HSE06 on r²SCAN geometries run on amorphous In-Ga-Zn oxide (In:Ga:Zn = 1:4:1), Ga atom (bonded to 5 O at 1.87 to 2.06 Å), defect-free, quenched sample 6 (remark: such values missed their lab check; a learned potential made the glass) finished: ⁷¹Ga quadrupolar coupling constant C_Q = -11.9 MHz
DFT-r2SCAN run on amorphous Ga-Zn oxide (Ga:Zn = 5:1), Ga atom (bonded to 5 O; 3.18 Å from the defect) at an O vacancy (charge 0; the missing O was bonded to 2 Ga and 1 Zn; nearest metals Ga at 1.4 Å, Ga at 1.6 Å, Zn at 2.3 Å, Ga at 2.8 Å and Ga at 3.2 Å) (remark: such values missed their lab check; a learned potential made the glass) finished: ⁷¹Ga quadrupolar coupling constant C_Q = -11.3 MHz, η (EFG) = 0.49
DFT-r2SCAN run on non-crystalline In-Ga oxide of metal composition In:Ga = 2:1, Ga atom (bonded to 4 O; 3.73 Å from the defect) at an O vacancy holding two H (charge +2; as one H on metal and a hydroxyl; the missing O was bonded to 2 In and 1 Ga; nearest metals Ga at 1.9 Å, In at 2.2 Å, In at 2.2 Å, In at 3.4 Å and In at 3.7 Å) (remark: such values missed their lab check; a learned potential made the glass) finished: ⁷¹Ga quadrupolar coupling constant C_Q = 13.2 MHz, η (EFG) = 0.53
LAK on r²SCAN geometries run on non-crystalline In–Ga–Zn oxide with [In]:[Ga]:[Zn] = 1:2:1, Ga atom (with a share of the trapped electrons; neighbours O at 1.85, 1.90 and 1.93 Å; nearest metal Ga at 2.48 Å; 1.8 Å from the defect) at an O vacancy (charge 0; the missing O was bonded to 1 In and 2 Ga; nearest metals Ga at 1.5 Å, Ga at 1.8 Å, In at 2.9 Å, In at 2.9 Å and Zn at 3.2 Å) (remark: such values missed their lab check; a learned potential made the glass) finished: ⁷¹Ga quadrupolar coupling constant C_Q = -16.7 MHz, η (EFG) = 0.76
HSE06 on r²SCAN geometries run on amorphous Ga2O3 (a-Ga2O3), Ga atom (bonded to 4 O at 1.83 to 1.88 Å), non-defective cell, melt-quench realization 8 (remark: such values missed their lab check; a learned potential made the glass) finished: ⁷¹Ga quadrupolar coupling constant C_Q = -13.9 MHz
DFT-r2SCAN run on amorphous Ga-Zn oxide (Ga:Zn = 2:1), Ga atom (bonded to 4 O; 3.75 Å from the defect) at an O vacancy holding two H (charge 0; as two H on metals; the missing O was bonded to 2 Ga and 1 Zn; nearest metals Ga at 1.7 Å, Zn at 1.8 Å, Ga at 2.1 Å, Ga at 3.0 Å and Ga at 3.3 Å) (remark: such values missed their lab check; a learned potential made the glass) finished: ⁷¹Ga quadrupolar coupling constant C_Q = 10.3 MHz, η (EFG) = 0.85
HSE06 on r²SCAN geometries run on low-density a-InGaZnO4 (ρ = 5.24 g/cm³), Ga atom (bonded to 4 O; 3.56 Å from the defect) at an O vacancy (charge +2; the missing O was bonded to 1 In, 1 Ga and 1 Zn; nearest metals Ga at 2.4 Å, In at 2.5 Å, Zn at 2.6 Å, Ga at 2.8 Å and Zn at 3.3 Å) (remark: such values missed their lab check; a learned potential made the glass) finished: ⁷¹Ga quadrupolar coupling constant C_Q = 17.0 MHz
HSE06 on r²SCAN geometries run on non-crystalline In-Ga oxide of metal composition In:Ga = 1:5, Ga atom (bonded to 5 O; 2.52 Å from the defect) at interstitial H (charge +1; as a hydroxyl; nearest metals Ga at 2.4 Å, Ga at 2.5 Å, Ga at 2.6 Å, Ga at 3.0 Å and Ga at 3.4 Å) (remark: such values missed their lab check; a learned potential made the glass) finished: ⁷¹Ga quadrupolar coupling constant C_Q = 28.5 MHz
HSE06 on r²SCAN geometries run on non-crystalline In-Ga oxide of metal composition In:Ga = 1:2, Ga atom (bonded to 4 O; to 5 O without the defect; 3.25 Å from the defect) at an O vacancy (charge 0; the missing O was bonded to 1 In and 3 Ga; nearest metals Ga at 1.6 Å, Ga at 1.7 Å, Ga at 2.3 Å, In at 2.7 Å and Ga at 3.2 Å) (remark: such values missed their lab check; a learned potential made the glass) finished: ⁷¹Ga quadrupolar coupling constant C_Q = -15.6 MHz
LAK on r²SCAN geometries run on non-crystalline Ga-Zn oxide of metal composition Ga:Zn = 1:1, Ga atom (bonded to 4 O; 3.57 Å from the defect) at an O vacancy holding one H (charge +1; as H on metal; the missing O was bonded to 2 Ga and 1 Zn; nearest metals Ga at 1.8 Å, Ga at 2.7 Å, Zn at 3.0 Å, Zn at 3.5 Å and Ga at 3.6 Å) (remark: such values missed their lab check; a learned potential made the glass) finished: ⁷¹Ga quadrupolar coupling constant C_Q = 13.3 MHz
DFT-r2SCAN run on non-crystalline In-Ga oxide of metal composition In:Ga = 3:1, Ga atom (bonded to 5 O at 1.86 to 2.11 Å), non-defective cell, melt-quench realization 5 (remark: such values missed their lab check; a learned potential made the glass) finished: ⁷¹Ga quadrupolar coupling constant C_Q = -12.2 MHz, η (EFG) = 0.74
HSE06 on r²SCAN geometries run on non-crystalline In-Ga oxide of metal composition In:Ga = 1:1, Ga atom (bonded to 5 O at 1.94 to 2.03 Å), non-defective cell, melt-quench realization 8 (remark: such values missed their lab check; a learned potential made the glass) finished: ⁷¹Ga quadrupolar coupling constant C_Q = 21.1 MHz